Simulation summary

## Rh [Fm-3m]
GGA-PBEsol results
lattice constant a: 3.780 Å
expt.: a = 3.804 Å (fcc, 298 K)

## Cu(100) (clean surface), ordered monolayer of the carboxylic acid C11H5F17O2 (R-COOH → RCOO* + ½ H2, R = 1H,1H,2H,2H-perfluorodecyl)
r2SCAN+rVV10 on rev-vdW-DF2 geometries results
remark: not checked against measurements; a small difference, which magnifies errors
reaction energy per added molecule (on going from 2.25 to 2.63 per nm², negative if favourable): -1.9 eV
reaction energy per added molecule (on going from 2.63 to 3.16 per nm², negative if favourable): -1.2 eV

## gaseous RhCl(PF3), name: chloro(trifluorophosphine)rhodium
CCSD(T)//ωB97X-D3(BJ) results
remark: not checked against measurements; a ground state's spin is unsure
vertical ionization energy: 9.80 eV
adiabatic ionization energy: 8.70 eV
vertical electron affinity: 2.83 eV
adiabatic electron affinity: 3.17 eV

## WO3 [P21/c], Cl on O's site, on the 4e site with 2 W neighbours at a mean 1.97 Å, with the pure elements as reservoirs
HSE results
remark: not checked against measurements
formation energy with Fermi level in mid gap: 1.15 eV
most stable charge with Fermi level in mid gap: 1 e
formation energy with Fermi level at valence band top (charge +1): -0.41 eV

## 5-atom tungsten cluster on the α-cristobalite SiO2(101) surface functionalized with 4.9 NH2 groups per nm², putative global minimum, unreacted with the surface
r2SCAN+rVV10 results
remark: this method missed its lab check; may include a change of the surface itself; rests on an intact structure that is metastable against reacting with the surface; the surface is metastable, as it has a lower form
binding energy per atom against isolated adatoms (positive if bound): 3.62 eV
energy to detach one atom as an isolated adatom: 5.05 eV
energy per atom relative to the bulk metal: 3.80 eV
binding energy per atom against free atoms (positive if bound): 4.56 eV
energy to split into adsorbed clusters of 3 and 2 atoms: 6.37 eV

## layer of O adatoms on Si-terminated RhSi (011) (MnP-type, axes b < a < c), periodic surface cell of 1.58 square nanometres
r2SCAN+rVV10//rev-vdW-DF2 results
remark: not checked against measurements
mean formation energy per adsorbate (0.6 per nm², against O2(g)): -2.30 eV

## reaction Cu(Me-amd)* → Cu(CH3NC(CH3)NCH2)* + H* on Al-terminated θ-CuAl2(001), Me-amd: N,N'-dimethylacetamidinate
harmonic transition-state theory on optB88-vdW//rev-vdW-DF2 results
remark: the same calculation in rev-vdW-DF2 missed its lab check on barriers; the surface itself rearranges
log10 of the forward rate constant in s⁻¹ (200 °C): 6.0
log10 of the forward rate constant in s⁻¹ (300 °C): 6.9
log10 of the forward rate constant in s⁻¹ (400 °C): 7.5
log10 of the backward rate constant in s⁻¹ (300 °C, per site at unit coverages): 6.8
log10 of the reaction probability per collision from the gas (300 °C): 0.0

## elemental ruthenium (Ru) [P6_3/mmc, #194], glide on (0001) with slip vector 1/3[1-100], εzz = +3% (z ∥ plane normal), enthalpy at the corresponding fixed σzz
LDA on r2SCAN geometries results
remark: not checked against measurements
unstable stacking fault energy (relaxed only along the normal): 874 mJ/m²
fault energy after the whole slip (relaxed only along the normal): 545 mJ/m²

## reaction IrCp(CO)2* + O* → Ir(CO)2* + cyclo[CH(O)CHCHCHCH]* on Ir(111)
optB88-vdW//rev-vdW-DF2 results
remark: this method puts whole depositions too far uphill
reaction energy (each species adsorbed separately): 0.17 eV

## reaction MoCl* → Mo* + Cl* on Mo/Si-terminated tetragonal MoSi2(110)
RPBE//rev-vdW-DF2 results
activation barrier from the adsorbed reactant: 1.07 eV

## dissociation of surface-bound cyclo[CH2CH2CH2CHCH] into cyclo[CH2CH2CHCHCH]* and H* on NbSi2(10-12) terminated by Si
optB88-vdW//rev-vdW-DF2 results
remark: the same calculation in rev-vdW-DF2 missed its lab check; the barrier may be too low, as DFT didn't follow the whole path
activation barrier from the adsorbed reactant: 0.84 eV
energy of the transition state relative to the gas-phase reactant: -0.24 eV

## Si–H bond-breaking step for Si(OSiH3)(SiH3)2-H + HF in aqueous solution (Si native oxide cluster model), 1 M etchant, 3 more waters treated explicitly, associative channel
ωB97M-V/SMD//B3LYP-D4 results
remark: this method missed its lab check
Gibbs energy of the reactant complex relative to the separated reactants (25 °C): 31.9 kJ/mol
Gibbs energy of the first transition state relative to the separated reactants (Si-F forms and 2 H transfers, 25 °C): 51.5 kJ/mol
Gibbs energy of the intermediate relative to the separated reactants (adduct, 25 °C): 42.4 kJ/mol
Gibbs energy of the second transition state relative to the separated reactants (Si-H breaks and H transfer, 25 °C): 71.5 kJ/mol
Gibbs energy of the product complex relative to the separated reactants (25 °C): -57.2 kJ/mol

## N on O's site in amorphous In2O3, at an O site originally bonded to In at 2.06 Å, In at 2.13 Å, In at 2.21 Å, In at 2.44 Å
HISS results
remark: a learned potential made the glass; not checked against measurements, and a related check on crystals missed; one site in one model
reaction energy of filling the O vacancy (negative if favourable) (from ½N2, charge 0 when empty and -1 when filled, Fermi level at the conduction band minimum): 0.44 eV

## gas-phase reaction Li(mmp) → Li + mmp, mmp: 1-methoxy-2-methyl-2-propoxo
PBE0-D3(BJ) results
shortest Li-O distance to the leaving ligand in the reactant: 1.695 Å
longest Li-O distance to the leaving ligand in the reactant: 1.906 Å
total Wiberg-Mayer bond order to the leaving ligand: 0.28
Bader charge on the leaving ligand in the reactant: -0.91 e
electronic dissociation energy to unrelaxed fragments: 421 kJ/mol

## RuCp2 adsorbed on bare bixbyite Y2O3(111), molecular adsorption, coverage 0.52 nm⁻²
ωB97M-V//r2SCAN+rVV10 results
remark: not checked against measurements
adsorption energy (negative if bound): -1.24 eV

## m-HfO2 (010) slab in vacuum (P21/c, 6 cation layers), 1 O replaced by 2 F apiece on each surface per 26 Å² cell
r2SCAN+rVV10 results
remark: not checked against measurements
effective coordination number in cation layer 1 (counted from the surface, mean of both faces): 6.1
effective coordination number in cation layer 2 (counted from the surface, mean of both faces): 6.7
effective coordination number in cation layer 3 (counted from the surface, mean of both faces): 6.8

## the aqueous cleavage of the Si-Si bond of Si(SiH3)(OH)2-SiH3 (a cluster model of silicon) by F⁻, 3 further explicit waters, etchant at 1 mol/L, associative path
r2SCAN-D4/SMD//B3LYP-D4 results
remark: this method missed its lab check
Gibbs energy of the reactant complex relative to the separated reactants (25 °C): 5.3 kJ/mol
Gibbs energy of the first transition state relative to the separated reactants (Si-F forms, 25 °C): 38.8 kJ/mol
Gibbs energy of the first intermediate relative to the separated reactants (adduct, 25 °C): 26.8 kJ/mol
Gibbs energy of the second transition state relative to the separated reactants (Si-Si breaks, 25 °C): 42.5 kJ/mol
Gibbs energy of the second intermediate relative to the separated reactants (with the bond broken and a new group on the center, 25 °C): 16.5 kJ/mol
Gibbs energy of the third transition state relative to the separated reactants (H transfer, 25 °C): 11.7 kJ/mol

## otherwise H-covered Si(001) with a (2×1) reconstruction, reaction SiHCl3(g) → SiCl3* + H* (dissociative adsorption) at the two atoms of one dimer (bare Si and bare Si), 2.36 nm² simulation cell
r2SCAN+rVV10 results
remark: this method missed its lab check on barriers
activation barrier (from the adsorbed state): 0.32 eV
transition-state energy (relative to the separated reactants): -0.04 eV
reverse barrier: 2.53 eV
overall barrier (largest rise from any state to a later one): 0.32 eV

## SiH3 overlayer on Ti5Si3(0001) with both Si and Ti exposed, periodic surface cell of 1.44 square nanometres
RPBE//rev-vdW-DF2 results
remark: not checked against measurements; its magnetic state may differ from rev-vdW-DF2's; the program warned about an electronic state
mean formation energy per adsorbate (0.7 per nm², against SiH4(g) and H2(g)): -1.48 eV
mean formation energy per adsorbate (2.8 per nm², against SiH4(g) and H2(g)): -1.12 eV
mean formation energy per adsorbate (3.5 per nm², against SiH4(g) and H2(g)): -0.89 eV
mean formation energy per adsorbate (6.3 per nm², against SiH4(g) and H2(g)): -0.37 eV

## amorphous-phase InGaZnO4, O atom (neighbours Ga at 1.84 Å (which has 4 O), Ga at 1.84 Å (4 O), Zn at 2.03 Å (4 O); 3.77 Å from the defect) at an O vacancy (charge 0; the missing O was bonded to 1 In and 2 Ga; nearest metals Ga at 1.9 Å, In at 2.2 Å, Ga at 3.0 Å, In at 3.0 Å and Zn at 3.5 Å)
HSE06 ΔSCF on r2SCAN geometries results
remark: not checked against measurements; a learned potential made the glass; includes a lasting rearrangement of the glass
core-level O 1s binding-energy shift (relative to its element's mean in the defect-free film): 0.25 eV

## Mo [Im-3m], interstitial P, most stable site, P next to 6 Mo, P taken from PH3 with release of H2
PBEsol on rescaled r2SCAN geometries results
remark: not checked against measurements
solution energy (without zero-point energy): 3.73 eV
solution energy (with zero-point energy from r2SCAN): 3.58 eV

## theta-aluminum(III) oxide, F_O defect, charge 0, spin 1/2, on the O site with 3 Al at a mean 1.79 Å, about Cs symmetry, nucleus: Al with 1 F at 1.81 Å and 5 O at 1.82 to 2.00 Å, 3.51 Å from the atom with the most spin
HSE results
remark: this charge is never the stable one
quadrupole coupling eQVzz/h of ²⁷Al: 4.31 MHz
field-gradient asymmetry η: 0.39
net spin on the atom (in its Voronoi cell): 0.009 electrons
net s spin on the atom (in its PAW sphere): 0.004 electrons
net p spin on the atom (in its PAW sphere): 0.004 electrons
net d spin on the atom (in its PAW sphere): 0.002 electrons

## the gas-phase dissociative ionization e⁻ + OsOCl → OsO + Cl⁺ + 2 e⁻
ωB97M-V//ωB97X-D3(BJ) results
remark: not checked against measurements; a ground state's spin is unsure; spin-contaminated; lacks the spin-orbit correction
thermochemical threshold energy at 0 K: 17.45 eV

## the aqueous equilibrium [Cu(H2O)4]⁺ + C2F3O2⁻ ⇌ [Cu(C2F3O2)(H2O)3] + H2O, ligand, in any protonation state: trifluoroacetate
DLPNO-CCSD(T)/CBS//B3LYP-D4 plus ωB97M-V/SMD solvation with no outer waters results
remark: the same calculation in ωB97M-V/SMD missed its lab check; the method's mean absolute error on like measurements is 9.5 log units
log10 of the binding constant at 25 °C: 1.4